DFT results

amorphous In-Ga-Zn-O (In:Ga:Zn = 4:2:3), O vacancy holding one H (charge +1) by DFT-r2SCAN (remark: not checked against measurements; a learned potential made the glass; with the core hole its sign may differ; some sites include a lasting rearrangement of the glass) -> 1σ spread over 18 sites of the initial-state O 1s core-level shift, site-averaged over O atoms within 4 Å of the defect, relative to those atoms without the defect 0.08 eV
a-Ga-Zn-O (cation ratio Ga:Zn = 1:2), O vacancy holding one H (charge +1) by DFT-r2SCAN (remark: not checked against measurements; a learned potential made the glass; with the core hole its sign may differ; some sites include a lasting rearrangement of the glass) -> 1σ spread over 21 sites of the initial-state O 1s core-level shift, site-averaged over O atoms within 4 Å of the defect, relative to those atoms without the defect 0.12 eV